r²SCAN shifted to the HSE06 gap run on ScNb3S6 in P6322 finished: ordinary-ray index of refraction at a wavelength of 589 nm = 5.02, refractive index nc at 589 nm = 3.60
r²SCAN shifted to the HSE06 gap + SOC run on SrAgBiSe₃ in P2₁/m finished: n(589 nm) at 5° from the a axis = 3.79, index of refraction at 589 nm almost perpendicular to the ab-plane = 3.95, refractive index nb at 589 nm = 4.05
r2SCAN run on Pb₃Y₂Sn₃S₁₂ in Pmc2₁ finished: E above hull = 7 meV atom⁻¹, E_coh per atom = 4.12 eV per atom, ρ_calc = 5.51 g cm⁻³, formation enthalpy with spin-orbit coupling = -0.982 eV per atom [measured: density 5.6622 g/cm³ (orthorhombic, calculated from X-ray cell)]
r2SCAN run on Zr₃PN₆ in Cmc2₁ finished: electric field gradient (EFG) Vzz at phosphorus nuclei = -0.97 ×10²¹ V/m², P quadrupolar asymmetry parameter ηQ = 0.30
r²SCAN+rVV10 shifted to the HSE06 gap run on K₂Pd₃Se₄ in Fddd finished: index of refraction along a at a wavelength of 589 nm = 3.53, refractive index nb at 589 nm = 3.60, refractive index nc at 589 nm = 4.23
r²SCAN+rVV10 run on C₁₄H₁₈N₄ in Pc finished: ∂Eg/∂p = -88.2 meV/GPa, calculated band gap volume deformation potential = 0.93 eV, calculated volume deformation potential of the minimum direct band gap = 0.80 eV, B = 10.5 GPa
r2SCAN run on Ti₅Ru in P4/mmm finished: stiffness coefficient c11 = 256 GPa, stiffness coefficient c12 = 72.8 GPa, stiffness coefficient c13 = 98.6 GPa, stiffness coefficient c33 = 159 GPa, stiffness coefficient c44 = 69.8 GPa, stiffness coefficient c66 = 46.3 GPa
r²SCAN+rVV10 run on MgZrSb2 in Imm2 finished: Re(ε) at 633 nm = 5.8, imaginary relative permittivity (2nk) at 633 nm = 17
r2SCAN run on Zr₅PdZn₄ in P4/mmm finished: electric field gradient (EFG) Vzz at palladium nuclei = -6.96 ×10²¹ V/m², Pd quadrupolar asymmetry parameter ηQ = 0.00, modulus of the palladium nuclear quadrupole coupling e²Qq/h = 111 MHz, highest zero-field quadrupole resonance frequency of the Pd nuclei = 33.3 MHz
r²SCAN+rVV10 shifted to the HSE06 gap run on CrS2 in R3m finished: static refractive index n(0) = 4.03, ion-clamped dielectric constant = 16.2, refractive index at a wavelength of 589 nm = 4.09, Δn (long-wavelength limit) = 1.477, Δn(589 nm) = 1.355, energy at which direct absorption first reaches 1 per micrometre = 1.13 eV
r2SCAN run on BaAl₂Si₂ in I4/mmm finished: Ba 5d PDOS at EF (states/eV/Ba atom) = 0.14, Al 3p PDOS at EF (states/eV/Al atom) = 0.047, Si 3p PDOS at EF (states/eV/Si atom) = 0.26
r2SCAN run on LiAcPt₂Ge₂ in P3̄m1 finished: Ac 6d PDOS at EF (states/eV/Ac atom) = 0.75, Ac 5f PDOS at EF (states/eV/Ac atom) = 0.11, Pt 5d PDOS at EF (states/eV/Pt atom) = 0.35, Ge 4s PDOS at EF (states/eV/Ge atom) = 0.035, Ge 4p PDOS at EF (states/eV/Ge atom) = 0.68
r²SCAN+rVV10 run on Mg₃Si₂O₅(OH)₄ in P31m finished: hole eff. mass (ab plane) = 2.8 m_e
r²SCAN+U run on BiNiO3 in R-3 finished: magnetization M = 0.22 μB/atom
HSE06 run on TlCuIF₂ in P2₁/m finished: calculated bandgap = 1.64 eV
r2SCAN run on CsNp(PO₄)₂ in P3̄ finished: magnetization M = 0.17 μB/atom
r2SCAN run on BaCu₂P₂ in I4/mmm finished: ρ × λ (worst axis) = 67.8 ×10⁻¹⁶ Ω m²
r2SCAN run on Sr₂CuAl in Amm2 finished: volume per atom = 31.0 A^3/atom
r²SCAN+rVV10 run on C11H18N2Sn in P-1 finished: ∂Eg/∂p = -71.7 meV/GPa, calculated band gap volume deformation potential = 0.85 eV, calculated volume deformation potential of the minimum direct band gap = 0.85 eV, B = 11.9 GPa
r2SCAN run on Ta₃Ru₂Pt in Pmma finished: bare plasma frequency ωpl = 4.38 eV, root-mean-square Fermi velocity = 4.11 ×10⁵ m/s, ρ0 × λ = 10.9 ×10⁻¹⁶ Ω m², ωp,min = 3.62 eV, max. plasma freq. = 4.95 eV, product of resistivity and electron mean free path along the most favourable axis = 9.04 ×10⁻¹⁶ Ω m²
r2SCAN run on Zr₂NiAs in Amm2 finished: ρ × λ (worst axis) = 24.6 ×10⁻¹⁶ Ω m²
r2SCAN run on LaOS in I4/mmm finished: modulus of the oxygen nuclear quadrupole coupling e²Qq/h = 0.607 MHz, highest zero-field quadrupole resonance frequency of the O nuclei = 0.182 MHz, electric field gradient (EFG) Vzz at sulfur nuclei = 26.6 ×10²¹ V/m², S quadrupolar asymmetry parameter ηQ = 0.00, modulus of the sulfur nuclear quadrupole coupling e²Qq/h = 44.7 MHz, highest zero-field quadrupole resonance frequency of the S nuclei = 22.3 MHz
r2SCAN run on HfTi₃N₂ in Amm2 (remark: metallic, and in good metals electrons carry most of the heat) finished: electronic thermal conductivity LσT at 300 K (Wiedemann–Franz) = 26 W/m-K, K/μ = 1.87, longitudinal sound velocity = 6.96 km s⁻¹, transverse sound velocity = 3.89 km s⁻¹, average sound velocity = 4.33 km s⁻¹, characteristic Debye temperature Θ = 547 K, minimum phonon thermal conductivity = 1.5 W/m-K
r²SCAN+U run on Mg₃V₅O₄(BO₃)₄ in P1 finished: E above hull = 7 meV atom⁻¹, ρ_calc = 3.85 g cm⁻³